Simulation summary

With r²SCAN, we obtain for Ge4La2NiPt3 (space group P-4m2, No. 115) a volume per atom of 19.0 Å³ per atom.
Calculations on Nb2V2W (space group Cmcm, No. 63) with r²SCAN yield a volume per atom of 15.7 Å³ per atom.